Simulation summary

Calculations on Ir₄YZn₈ [No. 139] with r2SCAN yield a minimum Ir–Zn interatomic distance of 2.55 Å and a minimum Y–Zn interatomic distance of 2.86 Å.
With r2SCAN, we obtain for Cu5Au [P4/mmm] a nearest-neighbour spacing d(Cu–Cu) of 2.49 Å and a nearest-neighbour spacing d(Au–Au) of 2.70 Å.
Calculations on Ba2Ag12In7 [P-6] with r2SCAN yield a minimum Ag–In interatomic distance of 2.82 Å, a nearest-neighbour spacing d(Ag–Ag) of 2.84 Å and a minimum Ba–Ag interatomic distance of 3.45 Å.
With r2SCAN, we obtain for AlCu₃ [No. 139] a minimum Cu–Al interatomic distance of 2.55 Å and a nearest-neighbour spacing d(Cu–Cu) of 2.55 Å.
With r2SCAN, we obtain for CoCu₃La₄ [No. 123] a minimum La–Co interatomic distance of 3.10 Å and a minimum La–Cu interatomic distance of 3.15 Å.
Calculations on Al₂B₂₈Mg [No. 1] with r2SCAN yield a nearest-neighbour spacing d(B–B) of 1.72 Å, a minimum Al–B interatomic distance of 2.03 Å and a minimum Mg–B interatomic distance of 2.33 Å.
With r2SCAN, we obtain for IrPSe [No. 61] a minimum Ir–P interatomic distance of 2.32 Å and a minimum P–Se interatomic distance of 2.34 Å.
With r2SCAN, we obtain for C₂Sc₃Se₂Zr [No. 156] a minimum Sc–C interatomic distance of 2.33 Å, a minimum Zr–C interatomic distance of 2.33 Å, a minimum Sc–Se interatomic distance of 2.73 Å and a minimum Zr–Se interatomic distance of 2.77 Å.
Calculations on HfBeB [P-6m2] with r2SCAN yield a minimum Be–B interatomic distance of 1.95 Å and a minimum Hf–Be interatomic distance of 2.59 Å.
Calculations on Na₃NpO₆ [No. 14] with r2SCAN yield a nearest-neighbour spacing d(O–O) of 1.47 Å, a minimum Np–O interatomic distance of 1.88 Å and a minimum Na–O interatomic distance of 2.32 Å.
With r2SCAN, we obtain for FeAsSe [Pmn21] a minimum Fe–As interatomic distance of 2.34 Å and a minimum Fe–Se interatomic distance of 2.38 Å.
With r2SCAN, we obtain for NaIn2F7 [Cmmm] a minimum In–F interatomic distance of 2.07 Å and a minimum Na–F interatomic distance of 2.83 Å.
Calculations on Cu3Zn2 [Fdd2] with r2SCAN yield a minimum Cu–Zn interatomic distance of 2.48 Å.
Calculations on Cu2TeBr [P4mm] with r²SCAN+rVV10 yield a minimum Cu–Te interatomic distance of 2.55 Å and a minimum Cu–Br interatomic distance of 2.56 Å.
Calculations on MgRhSb [No. 62] with r2SCAN yield a minimum Rh–Sb interatomic distance of 2.62 Å and a minimum Mg–Rh interatomic distance of 2.75 Å.
With r2SCAN, we obtain for CuNi₈Pd₆ [No. 2] a nearest-neighbour spacing d(Ni–Ni) of 2.46 Å, a minimum Ni–Pd interatomic distance of 2.55 Å and a minimum Ni–Cu interatomic distance of 2.57 Å.